Calculations on the initial uptake of MoCl5 after the inhibitor pyridine (100 Pa; a layer with a one-molecule gap in each cell wherever it stays) on clean C54 TiSi₂(001) versus amorphous SiO₂ with 4.1 OH groups per nm² (under 10 Pa of precursor) with transition-state theory on optB88-vdW//r²SCAN+rVV10 (no better than guessing on published processes) (remark: r2SCAN+rVV10 missed its lab check on sticking probabilities; first steps on ideal surfaces, not a film's selectivity; one patch of a glass that a learned potential made; the slab has a lower form; this approach missed its lab check on selectivity; uptake on SiO2 may be too low; uptake on TiSi2(001) is rough) yield a log10 of the uptake rate on TiSi2(001) over that on SiO2 (250 °C) of 0.0, a log10 of the uptake rate on TiSi2(001) over that on SiO2 (400 °C) of 0.4 and a log10 of the uptake rate on TiSi2(001) over that on SiO2 (550 °C) of 1.0.